Pt4NiS5 (P42/mmc) was studied in r2SCAN, where its elastic shear modulus equals 31 GPa and its modulus of elasticity in tension equals 86 GPa.